Computed values

Compound & Space group & Case & Theory & Remark & Result \\
\hline
GaSF & R3m, no. 160 & ultrathin sheet, 3L & HISS & doubtful: the k-mesh, or the interpolation on it, may be too coarse & electron work function 3.0 eV \\
delafossite silver indium oxide & R-3m, no. 166 & titanium-for-indium substitution (Ti$_\text{In}$), site fraction 1/7 & DFT-r2SCAN & - & substitution energy E$_{sub}$ -3.3 eV \\
ZrFe4Au & F-43m & - & DFT-r2SCAN & - & lattice constant a 6.976 Å \\
HfPdCuSi2 & I-4m2 & (100) surface, 5.6 Å film & PET-OMat-S (machine-learned potential) & - & γ$_{surf}$ 1.7 J m⁻² \\
Ni$_{8}$Co$_{3}$Fe & P-31m, no. 162 & - & DFT-PBEsol & - & incompressibility 232 GPa \\
Ta8Ir & I4/mmm & neutral Ta vacancy (14-fold site), 27-atom cell, Ta-rich & DFT-r2SCAN & - & formation enthalpy 3.8 eV \\
Zn$_{2}$NI & Pnma, no. 62 & (001) facet, 11.8 Å slab & DFT-HSE06 & - & VBM depth below vacuum 6.7 eV \\
PtMnS$_{4}$ & P2/m, no. 10 & - & DFT-r2SCAN & - & largest local spin magnetic moment μ$_{spin}$ 3.205 μ_B \\
Re$_{6}$V$_{5}$Si & Cmmm, no. 65 & - & DFT-r2SCAN & - & average DOS within approximately ±0.4 eV of the Fermi level 0.426 states/eV per atom \\
Pt$_{4}$Fe & R-3m, no. 166 & (10-11) facet, 7.1 Å slab & DFT-r2SCAN & - & ⟨d$_{NN}$⟩ 2.597 Å; geometric slab thickness excluding atomic radii 6.656 Å; smallest interatomic separation 2.532 Å \\
Ni$_{2}$PtW & I-4m2, no. 119 & neutral tungsten antisite on the nickel site (W$_\text{Ni}$) (site 2 of 2), 36-site supercell & MVS & - & average DOS within approximately ±0.4 eV of the Fermi level 0.697 states/eV per atom \\
Zn$_{4}$Pt$_{2}$La & P4$_{2}$/mnm, no. 136 & (100) facet, 11.3 Å slab & DFT-HSE06 & - & electron work function 4.0 eV \\